crystal  space group  method  cell volume per atom [Å³/atom]
BiNiPuO6  P-31c  r²SCAN+U  14